DFT results

BaMgNa<sub>2</sub>V<sub>2</sub>O<sub>8</sub> in P-3 by SCAN+rVV10 → formation enthalpy -2.89 eV atom⁻¹
Rb<sub>2</sub>AuCuSe<sub>2</sub> in C2/m by WC → formation enthalpy -0.68 eV atom⁻¹
CsAuCdTe2 in Cmme by r2SCANh → calculated energy gap 2.64 eV
Pb<sub>2</sub>ZnI<sub>6</sub> in P-31m by rVV10 → volume per atom 40.2 Å³/atom
WNb2VC4 in Pmm2 by SevenNet-l3i5 (machine-learned potential) → K<sub>0</sub> 269 GPa
SrScSb in P4/nmm by GGA-PBEsol (remark: without LO-TO splitting) → top zone-centre optical mode 228 cm-1
BiSbSSe<sub>2</sub> in P3m1, on the lattice of InSbSSe2 by r2SCAN+D3(BJ) (remark: without LO-TO splitting) → top zone-centre optical mode 242 cm-1
CsRbCaBrI<sub>3</sub> in Imm2 by PET-MAD-S 1.6 (machine-learned potential) → lowest optical-branch frequency at the BZ center (negative for an imaginary mode) 10.42 cm-1
vacancy-ordered double perovskite Cs<sub>2</sub>HfBr<sub>6</sub> in Fm-3m by DD-r2SCANH → calculated energy gap 5.91 eV
Ag₂SbAlS₄ in I4̄, No. 82 by r²SCAN → electron effective mass m* 0.76 m0
LiZnSBr in P3m1 by GGA-PBEsol → electron effective mass m* 0.21 m0
AgGa<sub>2</sub>Al<sub>5</sub> in Fmmm by HSE03 → calculated energy gap 0.00 eV
Ga<sub>2</sub>Al<sub>4</sub>P<sub>3</sub>As<sub>3</sub> in P3m1 by GGA-PBEsol → lowest optical-branch frequency at the BZ center (negative for an imaginary mode) 44.41 cm-1, mean κ<sub>lat</sub> (T = 300 K) 34.29 W/mK, κ<sub>L</sub> (⊥ c, 300 K) 40.07 W/mK, directionally averaged lattice thermal conductivity at room temperature without isotope scattering 34.72 W/mK
ordered In<sub>0.8</sub>Ga<sub>0.2</sub>As in Imm2, -3% uniaxial strain along [100], other dimensions held by r²SCAN → total energy per atom referenced to zero strain 8.575 meV/atom, longitudinal stress in uniaxial tension (+) or compression (−) -3.444 GPa
SrCa2I6 in P-6 by GGA-PBEsol → volume per atom 34.0 Å³/atom
AgScSiSe4 in I-4 by r2SCAN+SOC → calculated energy gap 1.74 eV
ordered Mg<sub>0.2</sub>Cd<sub>0.4</sub>Hg<sub>0.4</sub>Te in R3m, -1% biaxial strain in the (0001) plane by B3LYP (remark: doubtful: the k-mesh, or the interpolation on it, may be too coarse) → calculated energy gap 1.17 eV
Sn<sub>3</sub>S<sub>2</sub>Se<sub>4</sub> in P-3m1 by rVV10 → lowest optical-branch frequency at the BZ center (negative for an imaginary mode) 20.74 cm-1
Li<sub>3</sub>AgCl<sub>4</sub> in I-42m by HSE → volume per atom 22.2 Å³/atom
Na<sub>2</sub>TaSBr<sub>5</sub> in I4mm by r²SCAN → lowest optical-branch frequency at the BZ center (negative for an imaginary mode) -56.00 cm-1, orientationally averaged electronic relative permittivity ε<sub>r</sub>,∞ 3.448, long-wavelength refractive index n<sub>∞</sub> averaged over polarisation directions 1.857
NaAg<sub>2</sub>ScCl<sub>6</sub> in R-3 by GGA-PBEsol → G<sub>Hill</sub> 10.52 GPa, polycrystalline Young's modulus (Hill) 28.25 GPa, C11 42.72 GPa, C12 22.65 GPa, C13 23.53 GPa, C33 45.38 GPa
PdPbF6 in R-3, +1% biaxial strain in the (0001) plane by MS2 → calculated energy gap 2.24 eV
CaZrPbO<sub>5</sub> in P-1 by SevenNet-0 (machine-learned potential) → volume per atom 14.7 Å³/atom
LuInF<sub>4</sub> in C2/c by GGA-PBEsol → formation enthalpy -3.19 eV atom⁻¹
LiHg2TlSeS3 in Cm by r²SCAN → hole effective mass m<sub>h</sub>* harmonically averaged over directions 0.259 m0, frequency of the highest optical mode at Γ in the computed cell 364.1 cm-1, ΔH<sub>mix</sub> relative to LiHg<sub>2</sub>TlS<sub>4</sub> (I-42m) and LiHg<sub>2</sub>TlSe<sub>4</sub> (I-42m) 1.582 meV/atom
W2IrCu in I4/mmm by HSE12s → electronic DOS in a window of about ±0.2 eV centered on the Fermi energy 0.855 states/eV per atom, mean Fermi velocity ⟨v<sub>F</sub>⟩ 3.901 10⁵ m/s
CdZn3GeO6 in R3m by r²SCAN (remark: without LO-TO splitting) → top zone-centre optical mode 611 cm-1
B<sub>5</sub>N<sub>3</sub>PAs in Imm2, at 8 GPa by r²SCAN → lowest optical-branch frequency at the BZ center (negative for an imaginary mode) 181.3 cm-1
Zn4Si in I-42m by HSE → calculated energy gap 0.00 eV
CaGe in Cmcm, -1.5% biaxial strain in the (001) plane by GGA-PBEsol → electronic DOS in a window of about ±0.2 eV centered on the Fermi energy 0.447 states/eV per atom, mean Fermi velocity ⟨v<sub>F</sub>⟩ 3.845 10⁵ m/s, total energy per atom referenced to zero strain 3.786 meV/atom, ⟨σ<sub>∥</sub>⟩ (tension positive) -1.749 GPa
NH<sub>4</sub>At in P-43m by GGA-PBEsol → volume per atom 13.7 Å³/atom
SnO in Pmn21, +2.4% shear strain between [100] and [001] by LDA → total energy per atom referenced to zero strain 0.786 meV/atom, stress in shear 0.608 GPa